| Crystal | Case | Functional | Remark | Result | experiment |
|---|---|---|---|---|---|
| MgB2(10-10) [P6/mmm] on MgV2O6(001) [C2/m] | - | r2SCAN+rVV10 with HSE06 band edges | this method failed a lab check: a barrier's change between two metals on one substrate | electron Schottky barrier 0.52 eV; hole Schottky barrier 3.46 eV | - |
| LaSb(100) [Fm-3m] on HgCdTe2(001) [P-4m2] [zincblende (100)] | - | r2SCAN+rVV10 with HSE06 band edges | this method failed a lab check: a barrier's change between two metals on one substrate | electron Schottky barrier 0.01 eV; hole Schottky barrier 0.42 eV | - |
| F interstitial at the NiGe(212)/Ge(001) interface | 1.55 x 10^14 cm^-2 | DFT (r2SCAN) | another sort of site lies lower; the Fermi level reaches a band edge; an idealized interface; this method failed its lab check | Schottky barrier height for electrons 0.38 eV; p-type SBH -0.02 eV | - |
| NbSi2 deposited on CdSe(0001) | - | r2SCAN with HSE06 band edges | this method failed a lab check: a barrier's change between two contacts on one III–V crystal; this method failed a lab check: a barrier's change between two nitrides or other such compounds on Si or Ge | electron Schottky barrier -0.28 eV; hole Schottky barrier 1.69 eV | - |
| NiAl(110) on CaF2(111) (fluorite structure) | - | r2SCAN+rVV10 with HSE06 band edges | - | electron Schottky barrier 3.26 eV | - |
| amorphous Nb0.9B0.1O1.75N0.44 on GaN | - | r2SCAN with hybrid band edges | a learned potential made the glass; this method failed a lab check: barrier for electrons | conduction band discontinuity (barrier for electrons) 0.634 eV | - |
| Rh(001)/α-cristobalite-type SiO2(001) interface | - | r2SCAN+rVV10 with HSE06 band edges | - | electron Schottky barrier 3.81 eV | - |
| Hf5Si3 deposited on Si(001) | - | r2SCAN with HSE06 band edges | this method failed its lab check | electron Schottky barrier 0.27 eV; hole Schottky barrier 0.85 eV | - |
| CuAu3(111) [Pm-3m] on Si(111) [Fd-3m] | - | r2SCAN+rVV10 with HSE06 band edges | this method failed a lab check: a barrier's change between two metals on one substrate | electron Schottky barrier 0.74 eV; hole Schottky barrier 0.38 eV | - |
| Hf on InGaP2(110) | - | r2SCAN with HSE06 band edges | this method failed a lab check: a barrier's change between two contacts on one III–V crystal; this method failed a lab check: a barrier's change between two nitrides or other such compounds on Si or Ge | electron Schottky barrier 0.83 eV; hole Schottky barrier 0.90 eV | - |
| Mn3Ga(112) [I4/mmm] on Ag4SiO4(110) [P42/n] | - | r2SCAN+rVV10 with HSE06 band edges | this method failed a lab check: a barrier's change between two metals on one substrate | electron Schottky barrier 0.42 eV; hole Schottky barrier 1.37 eV | - |
| TaSi2(0001) [P6422] on Mg2V2O7(001) [P-1] | - | r2SCAN+rVV10 with HSE06 band edges | this method failed a lab check: a barrier's change between two metals on one substrate | electron Schottky barrier 0.41 eV; hole Schottky barrier 3.81 eV | - |
| TiCr2 deposited on GaAs(001) | - | r2SCAN with HSE06 band edges | this method failed its lab check | electron Schottky barrier 0.60 eV; hole Schottky barrier 0.63 eV | - |
| LaCuO3(01-12) [R-3c] on CaSnO3(10-14) [R-3] | - | r2SCAN+rVV10 with HSE06 band edges | this method failed a lab check: a barrier's change between two metals on one substrate | electron Schottky barrier 2.35 eV; hole Schottky barrier 2.45 eV | - |
| Pt2Si on 4H-SiC(0001) | - | r2SCAN with HSE06 band edges | this method failed its lab check | electron Schottky barrier 1.71 eV; hole Schottky barrier 1.42 eV | Pt2Si on SiC (α): Schottky barrier for electrons = 1.26 eV (n-type, polycrystalline silicide contact) |
| 1L arsenene in contact with TaN(100) | - | r2SCAN+rVV10 with HSE06 band edges | this method failed a lab check: a barrier's change between two contacts, against spectra | electron Schottky barrier 0.542 eV; hole Schottky barrier 1.563 eV | - |
| ZrSi on InGaP2(110) | - | r2SCAN with HSE06 band edges | this method failed a lab check: a barrier's change between two contacts on one III–V crystal; this method failed a lab check: a barrier's change between two nitrides or other such compounds on Si or Ge | electron Schottky barrier 0.87 eV; hole Schottky barrier 0.86 eV | - |
| O as an interstitial at the interface of TiN(111) on Si(111) | 1.95×10¹⁴ per cm² | DFT (r2SCAN) | another sort of site lies lower; a lone dopant may differ; an idealized interface; this method failed its lab check | Schottky barrier height for electrons 0.33 eV; p-type SBH 0.45 eV | - |
| CuZn(110)/Si2N2O(110) interface | - | r2SCAN+rVV10 with HSE06 band edges | - | electron Schottky barrier 4.16 eV | - |
| TiAl(001) [P4/mmm] on RuSe2(100) [Pa-3] | - | r2SCAN+rVV10 with HSE06 band edges | this method failed a lab check: a barrier's change between two metals on one substrate | electron Schottky barrier -0.16 eV; hole Schottky barrier 1.39 eV | - |
| LaS(100) [Fm-3m] on BaSrTi2O6(110) [I4mm] [perovskite (100)] | - | r2SCAN+rVV10 with HSE06 band edges | this method failed a lab check: a barrier's change between two metals on one substrate | electron Schottky barrier 0.03 eV; hole Schottky barrier 3.28 eV | - |
| P21/c MoO2(100) on Pbam PbZrO3(011) | - | r2SCAN+rVV10 with HSE06 band edges | this method failed a lab check: a barrier's change between two metals on one substrate | electron Schottky barrier 1.23 eV; hole Schottky barrier 2.30 eV | - |
| NbC deposited on InP(110) | - | r2SCAN with HSE06 band edges | this method failed a lab check: a barrier's change between two contacts on one III–V crystal; this method failed a lab check: a barrier's change between two nitrides or other such compounds on Si or Ge | electron Schottky barrier 0.02 eV; hole Schottky barrier 1.32 eV | - |
| Ti2O3(11-20) [R-3c] on KLuS2(10-11) [R-3m] | - | r2SCAN+rVV10 with HSE06 band edges | this method failed a lab check: a barrier's change between two metals on one substrate | electron Schottky barrier 1.03 eV; hole Schottky barrier 2.25 eV | - |